Compound, System, Theory, Remark, Result
reaction [TiF(H2O)5]²⁺ ⇌ [TiF(OH)(H2O)4]⁺ + H⁺ in aqueous solution, -, ωB97M-V/SMD//B3LYP-D4 with 12 explicit outer waters, this method missed its lab check; the method's mean absolute error on like measurements is 1.6 log units, acid ionization constant (pK_a) at 25 °C 3.6; standard Gibbs energy of reaction (ΔrG°) at 25 °C 20.8 kJ mol⁻¹
the aqueous equilibrium [MoO2(HPO4)(OH)(H2O)2]⁻ ⇌ [MoO3(HPO4)]²⁻ + 2 H2O + H⁺, "ligand, in any protonation state: phosphate", PBE0-D3(BJ)/SMD//B3LYP-D4 with no outer waters and a literature proton hydration energy, the same calculation in ωB97M-V/SMD missed its lab check; the method's mean absolute error on like measurements is 4.1 log units, acid ionization constant (pK_a) at 25 °C 2.0
formation of [Au(C3H2O4)(OH)]²⁻(aq) and H⁺(aq) from [Au(C3H3O4)(OH)]⁻(aq), "ligand, in any protonation state: malonate", DLPNO-CCSD(T)/CBS//B3LYP-D4 plus ωB97M-V/SMD solvation with no outer waters and a literature proton hydration energy, the same calculation in ωB97M-V/SMD missed its lab check; the method's mean absolute error on like measurements is 4.4 log units, acid ionization constant (pK_a) at 25 °C 9.9
the aqueous equilibrium [CeF2(H2O)7]²⁺ ⇌ [CeF2(OH)(H2O)5]⁺ + H2O + H⁺, -, ωB97M-V/SMD//B3LYP-D4 with no outer waters and a literature proton hydration energy, this method missed its lab check; the method's mean absolute error on like measurements is 4.1 log units, acid ionization constant (pK_a) at 25 °C -2.9; standard Gibbs energy of reaction (ΔrG°) at 25 °C -16.7 kJ mol⁻¹
"dissociation of [Fe(C2H7NO)(H2O)4]²⁺ into [Fe(C2H7NO)(OH)(H2O)2]⁺, H2O and H⁺ in water", "ligand, in any protonation state: ethanolamine", ωB97M-V/SMD//B3LYP-D4 with 12 explicit outer waters, this method missed its lab check; the method's mean absolute error on like measurements is 1.6 log units, acid ionization constant (pK_a) at 25 °C 11.5; standard Gibbs energy of reaction (ΔrG°) at 25 °C 65.7 kJ mol⁻¹
ionization equilibrium [La(C2O4)(H2O)7]⁺ ⇌ H⁺ + [La(C2O4)(OH)(H2O)5] + H2O in aqueous media, "ligand, in any protonation state: oxalate", r2SCAN-D4/SMD//B3LYP-D4 with no outer waters and a literature proton hydration energy, the same calculation in ωB97M-V/SMD missed its lab check; the method's mean absolute error on like measurements is 4.0 log units, acid ionization constant (pK_a) at 25 °C 14.0
reaction [Pb(C2H7NO)(H2O)4]²⁺ ⇌ [Pb(C2H7NO)(OH)]⁺ + 3 H2O + H⁺ in aqueous solution, "ligand, in any protonation state: ethanolamine", DLPNO-CCSD(T)/CBS//B3LYP-D4 plus ωB97M-V/SMD solvation with no outer waters and a literature proton hydration energy, the same calculation in ωB97M-V/SMD missed its lab check; the method's mean absolute error on like measurements is 4.4 log units, acid ionization constant (pK_a) at 25 °C 4.1
dissociation of [Au(C2O4)(H2O)2]⁺ into [Au(C2O4)(OH)(H2O)] and H⁺ in aqueous solution, "ligand, in any protonation state: oxalate", ωB97M-V/SMD//B3LYP-D4 with 12 explicit outer waters plus a DLPNO-CCSD(T) correction found without them, the same calculation in ωB97M-V/SMD missed its lab check; the method's mean absolute error on like measurements is 1.9 log units, acid ionization constant (pK_a) at 25 °C -1.1
"deprotonation of [Bi(C6H5O7)(H2O)4] in water to give [Bi(C6H4O7)(H2O)3]⁻, H2O and H⁺", "ligand, in any protonation state: citrate", ωB97M-V/SMD//B3LYP-D4 with no outer waters and a literature proton hydration energy, this method missed its lab check; the method's mean absolute error on like measurements is 4.1 log units, acid ionization constant (pK_a) at 25 °C 4.2; standard Gibbs energy of reaction (ΔrG°) at 25 °C 23.9 kJ mol⁻¹
dissociation of [Ce(C6H6O7)(H2O)6]⁺ into [Ce(C6H5O7)(H2O)6] and H⁺ in aqueous solution, "ligand, in any protonation state: citrate", ωB97M-V/SMD//B3LYP-D4 with 12 explicit outer waters, this method missed its lab check; the method's mean absolute error on like measurements is 1.6 log units, acid ionization constant (pK_a) at 25 °C 3.8; standard Gibbs energy of reaction (ΔrG°) at 25 °C 21.5 kJ mol⁻¹
dissociation of [In(CH2N5)(CH3N5)(OH)(H2O)3]⁺ into [In(CH2N5)2(OH)(H2O)3] and H⁺ in aqueous solution, "ligand, in any protonation state: 5-aminotetrazolate", ωB97M-V/C-PCM//B3LYP-D4 with no outer waters and a literature proton hydration energy, the same calculation in ωB97M-V/SMD missed its lab check, acid ionization constant (pK_a) at 25 °C 2.4
the aqueous equilibrium [Mg(C2H3O2)(H2O)5]⁺ ⇌ [Mg(C2H3O2)(OH)(H2O)4] + H⁺, "ligand, in any protonation state: acetate", ωB97M-V/SMD//B3LYP-D4 with no outer waters and a literature proton hydration energy, this method missed its lab check; the method's mean absolute error on like measurements is 4.1 log units, acid ionization constant (pK_a) at 25 °C 12.7; standard Gibbs energy of reaction (ΔrG°) at 25 °C 72.4 kJ mol⁻¹
dissociation of [Mg(C2HO4)(H2O)4]⁺ into [Mg(C2O4)(H2O)4] and H⁺ in aqueous solution, "ligand, in any protonation state: oxalate", r2SCAN-D4/SMD//B3LYP-D4 with 12 explicit outer waters, the same calculation in ωB97M-V/SMD missed its lab check; the method's mean absolute error on like measurements is 2.6 log units, acid ionization constant (pK_a) at 25 °C -1.7
the aqueous equilibrium [Ce(H3SiO4)2(H2O)6]⁺ ⇌ [Ce(H3SiO4)2(OH)(H2O)4] + H2O + H⁺, "ligand, in any protonation state: silicate", PBE0-D3(BJ)/SMD//B3LYP-D4 with 12 explicit outer waters, the same calculation in ωB97M-V/SMD missed its lab check; the method's mean absolute error on like measurements is 2.2 log units, acid ionization constant (pK_a) at 25 °C 8.7
the aqueous equilibrium [Te(HO2)(OH)3] ⇌ [TeO(HO2)(OH)2]⁻ + H⁺, "ligand, in any protonation state: peroxide", LC-ωPBE-D3(BJ)/SMD//B3LYP-D4 with no outer waters and a literature proton hydration energy, the same calculation in ωB97M-V/SMD missed its lab check; the method's mean absolute error on like measurements is 4.1 log units, acid ionization constant (pK_a) at 25 °C 9.1
proton dissociation step [Fe(C3H4N2)2(H2O)4]^3+ <=> [Fe(C3H4N2)2(OH)(H2O)3]^2+ + H^+ in water, "ligand, in any protonation state: pyrazole", ωB97M-V/C-PCM//B3LYP-D4 with no outer waters and a literature proton hydration energy, the same calculation in ωB97M-V/SMD missed its lab check, acid ionization constant (pK_a) at 25 °C -12.6